{"formula": "tetragonal CdAgNaGeO4", "sg": "I-4, tetragonal", "xc": "SevenNet-l3i5 (machine-learned potential)", "lowest optical phonon at the zone centre (negative if imaginary) [cm⁻¹]": 49.38}
{"formula": "orthorhombic AlInPAs", "sg": "Pmm2, orthorhombic", "case": "-0.75% uniaxial strain along [001]", "xc": "PET-MAD-S 1.6 (machine-learned potential)", "lowest optical phonon at the zone centre (negative if imaginary) [cm⁻¹]": 51.35}
{"formula": "monoclinic Cd2SrRb2O4", "sg": "C2/m, monoclinic", "case": "on the lattice of Rb2BaCd2O4", "xc": "r²SCAN", "lowest optical phonon at the zone centre (negative if imaginary) [cm⁻¹]": 59.64, "mean electronic relative permittivity": 3.478, "long-wavelength refractive index (mean over directions)": 1.865}
{"formula": "rhombohedral Cd3GeI8", "sg": "R-3m, rhombohedral", "xc": "rVV10", "lowest optical phonon at the zone centre (negative if imaginary) [cm⁻¹]": 33.56}
{"formula": "trigonal Sn4GeS4Se6", "sg": "P3m1, trigonal", "xc": "PET-OMAD-S+D3(BJ) (machine-learned potential)", "remark": "doubtful: it relaxed to a cell whose proportions differ from the given one's by over 8%", "lowest optical phonon at the zone centre (negative if imaginary) [cm⁻¹]": 18.53}
{"formula": "orthorhombic AlZnCuTi", "sg": "Pmmm, orthorhombic", "xc": "HSE06", "remark": "doubtful: it relaxed to a cell whose proportions differ from the given one's by over 8%", "lowest optical phonon at the zone centre (negative if imaginary) [cm⁻¹]": 118.5}
{"formula": "tetragonal mercuric telluride", "sg": "P42/mnm, tetragonal", "case": "+1.5% biaxial strain in the (001) plane", "xc": "Stillinger-Weber (force field)", "lowest optical phonon at the zone centre (negative if imaginary) [cm⁻¹]": 18.12}
{"formula": "rhombohedral Zn3Be2Se5", "sg": "R3m, rhombohedral", "xc": "r²SCAN", "lowest optical phonon at the zone centre (negative if imaginary) [cm⁻¹]": 42.59, "mean lattice thermal conductivity at 300 K [W/(m K)]": 14.51, "lattice thermal conductivity across the c axis at 300 K [W/(m K)]": 16.37, "mean lattice thermal conductivity at 300 K with a single isotope of each element [W/(m K)]": 15.35}